DFT results

VS₂ [P3̄m1, no. 164], +2.4% equibiaxial strain in (0001); PBE+D3(BJ); density of states at the Fermi level: 0.867 states/eV per atom; mean Fermi velocity: 2.878 10⁵ m/s; energy relative to the unstrained cell: 11.85 meV/atom; mean in-plane stress, positive in tension: 4.713 GPa
VN [Fm3̄m, no. 225]; r²SCAN; density of states at the Fermi level: 0.867 states/eV per atom; mean Fermi velocity: 4.458 10⁵ m/s
Li₂In₃Sn₂Pb [Pmmm, no. 47]; PBE; density of states at the Fermi level: 0.452 states/eV per atom
MgCoAu [Amm2], at 2.5 GPa; r²SCAN; density of states at the Fermi level: 0.475 states/eV per atom; spin polarisation near the Fermi level: -35.21 %; largest spin moment on one atom: 1.895 μB
Ni; PBEsol; density of states at the Fermi level: 1.701 states/eV per atom; mean Fermi velocity: 2.881 10⁵ m/s; spin polarisation near the Fermi level: -80.75 %; shear modulus (Hill average): 107.5 GPa; Young's modulus (Hill average): 278.6 GPa; elastic constant C11: 316.6 GPa [experiment: shear modulus 76 GPa (electroformed), Young's modulus 210 GPa (298 K), C11 246.5 GPa (cubic, single crystal, 298 K)]
TiMoS4 [P-6m2], at 0.5 GPa; r²SCAN+D3(BJ)-ATM; density of states at the Fermi level: 0.169 states/eV per atom
ZrN [P6₃/mmc, no. 194]; LDA; density of states at the Fermi level: 0.360 states/eV per atom; energy relative to the rocksalt structure: 378.3 meV/atom
Tl₂CS [R3̄m, no. 166], cell parameters taken from In₂CS; PBEsol; density of states at the Fermi level: 0.467 states/eV per atom; mean Fermi velocity: 7.336 10⁵ m/s
TaMo [Cmmm, no. 65]; PBE; density of states at the Fermi level: 0.713 states/eV per atom; mean Fermi velocity: 6.495 10⁵ m/s; shear modulus (Hill average): 78.00 GPa; Young's modulus (Hill average): 209.8 GPa; Poisson's ratio (Hill average): 0.345; longitudinal speed of sound in a polycrystal: 4.918 km/s
PtNiGeSi [P2₁, no. 4]; PBEsol; density of states at the Fermi level: 0.387 states/eV per atom
SiGe [P6₃/mmc, no. 194]; GFN1-xTB (tight binding); density of states at the Fermi level: 0.495 states/eV per atom; mean Fermi velocity: 6.139 10⁵ m/s; energy relative to the Cm structure: 370.0 meV/atom
SnSi₃ [P3m1, no. 156], cell parameters taken from GeSi₃; BLYP; density of states at the Fermi level: 0.041 states/eV per atom